DFT results

Task: estimate the r²SCAN+rVV10 result for Cr2AlC(10-10) (P6_3/mmc)/AlSb(110) (F-43m) (remark: this method failed a lab check: work of separation).
Answer: work of separation 1.25 J/m²

Task: estimate the r²SCAN+rVV10 result for Pm-3m KZnF3(100) on Pnma CsPbBr3(010).
Answer: work of separation 0.898 J/m², shortest distance across 2.54 Å and interface dipole -0.638 eV

Task: estimate the r²SCAN+rVV10 result for FeCo(110) (Pm-3m)/Fe3Si(110) (Fm-3m), lattice match 2.
Answer: work of separation 5.00 J/m², shortest distance across 2.41 Å and contact potential 0.252 eV

Q: What does r²SCAN+rVV10 give for RuB2(001) (Pmmn)/GeO2(110) (P4_2/mnm) (remark: this method failed a lab check: work of separation)?
A: The work of separation is 1.59 J/m².

Task: estimate the r²SCAN+rVV10 result for LiZnN(110) (F-43m)/SrZrN2(10-14) (R-3m), lattice match 2.
Answer: work of separation 1.64 J/m², shortest distance across 2.02 Å and interface dipole 0.957 eV

Task: estimate the r²SCAN+rVV10 result for ScRh3(100) (Pm-3m)/ZrO2(001) (P4_2/nmc) (remark: this method failed a lab check: work of separation).
Answer: work of separation 2.34 J/m²

Q: What does r²SCAN+rVV10 give for In(101) (I4/mmm)/LaOCl(001) (P4/nmm) (remark: this method failed a lab check: work of separation)?
A: The work of separation is 0.260 J/m².

Q: What does r²SCAN+rVV10 give for La(0001) (P6_3/mmc)/ZnO(0001)B (P6_3mc), lattice match 2 (remark: this method failed a lab check: work of separation)?
A: The work of separation is 3.48 J/m².

Q: What does r²SCAN+rVV10 give for ZnTe(110) (F-43m)/BaPdS2(110) (Cmcm)?
A: The work of separation is 0.407 J/m², the shortest distance across is 2.45 Å and the interface dipole is 1.61 eV.

Task: estimate the r²SCAN+rVV10 result for RbBr(110) (Fm-3m)/RbO(001) (Immm).
Answer: work of separation 0.144 J/m², shortest distance across 3.36 Å and interface dipole -0.00740 eV

Q: What does r²SCAN+rVV10 give for Au(111) (Fm-3m)/MgAu(110) (Pm-3m), lattice match 4?
A: The work of separation is 2.30 J/m², the shortest distance across is 2.60 Å and the contact potential is 1.07 eV.

Q: What does r²SCAN+rVV10 give for a stack of two HfS2 monolayers (remark: this method failed a lab check: work of separation)?
A: The work of separation is 0.271 J/m².

Task: estimate the r²SCAN+rVV10 result for BaF2(110) (Fm-3m)/ZrSiO4(100) (I4_1/amd).
Answer: work of separation 0.968 J/m², shortest distance across 2.09 Å and interface dipole -2.34 eV

Task: estimate the r²SCAN+rVV10 result for Fm-3m MgO(100) on Pmn21 Cu2ZnSiS4(010).
Answer: work of separation 0.351 J/m², shortest distance across 2.82 Å and interface dipole -0.200 eV

Q: What does r²SCAN+rVV10 give for Pd2Si(0001) (P-62m)/ZnO(0001)B (P6_3mc), lattice match 2 (remark: this method failed a lab check: work of separation)?
A: The work of separation is 2.18 J/m².

Q: What does r²SCAN+rVV10 give for Fm-3m LaS(100) on Pm-3m NbIr3(110), fit 2?
A: The work of separation is 2.80 J/m², the shortest distance across is 2.47 Å and the contact potential is -2.61 eV.